Ca₂LaBiO₆ [C2/m] by PBEsol -> directional harmonic mean hole mass ⟨1/mh*⟩⁻¹ 1.513 m_e, arithmetic mean of the Voigt and Reuss shear moduli 48.08 GPa, Hill Young's modulus EH 127.3 GPa, isotropic Poisson ratio (VRH) 0.324, longitudinal sound velocity vl (polycrystalline) 5.643 km/s
ordered ZnTe₀.₅Se₀.₅ [Cm] by PBEsol -> directional harmonic mean hole mass ⟨1/mh*⟩⁻¹ 0.310 m_e, arithmetic mean of the Voigt and Reuss shear moduli 8.78 GPa, Hill Young's modulus EH 24.41 GPa, maximum phonon frequency at Γ (simulation cell) 236.7 cm⁻¹, mixing energy relative to ZnSe and ZnTe in the I4/m structure 19.65 meV atom⁻¹, isotropic Poisson ratio (VRH) 0.391
K2CsI2Br [Immm] by TASK -> directional harmonic mean hole mass ⟨1/mh*⟩⁻¹ 1.614 m_e
Ga₂Al₂Te₅Se [P1] by r²SCAN -> directional harmonic mean hole mass ⟨1/mh*⟩⁻¹ 0.486 m_e, maximum phonon frequency at Γ (simulation cell) 381.1 cm⁻¹, mixing energy relative to GaAlSe₃ and GaAlTe₃ in the Cc structure 2.832 meV atom⁻¹
BaSr₂S₃ [Immm] by PBEsol -> directional harmonic mean hole mass ⟨1/mh*⟩⁻¹ 0.735 m_e
NaTaF6 [Fm-3m] by TM (remark: doubtful) -> directional harmonic mean hole mass ⟨1/mh*⟩⁻¹ 5.126 m_e
InBAl₆N₈ [P3m1] by r²SCAN -> directional harmonic mean hole mass ⟨1/mh*⟩⁻¹ 0.796 m_e
CaGa₂SiN₄ [I4̄2m] by PBEsol -> directional harmonic mean hole mass ⟨1/mh*⟩⁻¹ 1.006 m_e, arithmetic mean of the Voigt and Reuss shear moduli 69.47 GPa, Hill Young's modulus EH 180.9 GPa, elastic tensor component C11 312.1 GPa, elastic tensor component C12 113.2 GPa
SrKTlO2 [C2/m] by r²SCAN+D3(BJ) -> directional harmonic mean hole mass ⟨1/mh*⟩⁻¹ 1.682 m_e, arithmetic mean of the Voigt and Reuss shear moduli 23.13 GPa, Hill Young's modulus EH 58.19 GPa, maximum phonon frequency at Γ (simulation cell) 449.5 cm⁻¹, mixing energy relative to SrTl₂O₂ and SrK₂O₂ in the R3̄m structure -158.5 meV atom⁻¹, isotropic Poisson ratio (VRH) 0.258
NaCdI₃ [C2/m] by rVV10 (remark: doubtful) -> directional harmonic mean hole mass ⟨1/mh*⟩⁻¹ 1.696 m_e
Mg₂ZnCdS₄ [I4̄] by PBEsol+D3(BJ) -> directional harmonic mean hole mass ⟨1/mh*⟩⁻¹ 0.490 m_e
BiSb₃O₆ [Pc] by r²SCAN -> directional harmonic mean hole mass ⟨1/mh*⟩⁻¹ 1.013 m_e, maximum phonon frequency at Γ (simulation cell) 687.3 cm⁻¹, mixing energy relative to Bi₂O₃ and Sb₂O₃ in the Pccn structure -6.37 meV atom⁻¹
InAlO3 [R3c] by mBJ -> directional harmonic mean hole mass ⟨1/mh*⟩⁻¹ 2.992 m_e
Cs2FeGeTe4 [I-42m] by r²SCAN+rVV10 -> directional harmonic mean hole mass ⟨1/mh*⟩⁻¹ 1.468 m_e, maximum local spin moment 3.521 μB
CdIn4P4Se [R3m] by PBEsol -> directional harmonic mean hole mass ⟨1/mh*⟩⁻¹ 0.118 m_e, arithmetic mean of the Voigt and Reuss shear moduli 28.13 GPa, Hill Young's modulus EH 73.53 GPa, elastic tensor component C11 107.7 GPa, elastic tensor component C12 43.88 GPa
BeHgZn₂Te₄ [P4̄m2] by PBEsol -> directional harmonic mean hole mass ⟨1/mh*⟩⁻¹ 0.175 m_e, arithmetic mean of the Voigt and Reuss shear moduli 23.13 GPa, Hill Young's modulus EH 60.18 GPa, elastic tensor component C11 85.15 GPa, elastic tensor component C12 24.15 GPa
ordered Mg₀.₅Cd₀.₅I [P6₃/mmc] by r²SCAN -> directional harmonic mean hole mass ⟨1/mh*⟩⁻¹ 0.710 m_e
Ca₂SiGeO₆ [Fm3̄m] by PBEsol -> directional harmonic mean hole mass ⟨1/mh*⟩⁻¹ 0.881 m_e, arithmetic mean of the Voigt and Reuss shear moduli 141.8 GPa, Hill Young's modulus EH 347.5 GPa, elastic tensor component C11 359.8 GPa, elastic tensor component C12 136.6 GPa
Ca₄ZnO₅ [I4] by r²SCAN (remark: doubtful) -> directional harmonic mean hole mass ⟨1/mh*⟩⁻¹ 2.436 m_e
In₂S₂Te [I4₁md] by r²SCAN -> directional harmonic mean hole mass ⟨1/mh*⟩⁻¹ 2.206 m_e
CsRbH₄As₂ [Pm] by r²SCAN+rVV10 -> directional harmonic mean hole mass ⟨1/mh*⟩⁻¹ 0.609 m_e
Sr4N2ClI [R-3m] by r²SCAN (remark: doubtful) -> directional harmonic mean hole mass ⟨1/mh*⟩⁻¹ 4.485 m_e
PbSi5C6 [Pmm2] by PBEsol -> directional harmonic mean hole mass ⟨1/mh*⟩⁻¹ 0.694 m_e, arithmetic mean of the Voigt and Reuss shear moduli 154.4 GPa, Hill Young's modulus EH 367.1 GPa, isotropic Poisson ratio (VRH) 0.189, longitudinal sound velocity vl (polycrystalline) 8.878 km/s
magnesite (magnesium carbonate) [R3̄c], -0.75% biaxial strain in the (0001) plane by GLLB-SC -> directional harmonic mean hole mass ⟨1/mh*⟩⁻¹ 3.277 m_e